Computed values

Ag1 Au2 Cu2 Ni3 [R3m] | r2SCAN (remark: doubtful: it includes the strain energy of another functional's geometry) | formation energy: 0.13 eV/atom
Ag3 Sc3 Se4 Te2 [C2/m], [001], [010] shear strain component = +3.38% | HSE06 | calculated direct band gap: 1.807 eV | strain energy E_s: 0.913 meV/atom | shear stress: 0.369 GPa